Cd(NH2)I (Pmma) | optB86b-vdW | volume: 18.5 Å³ per atom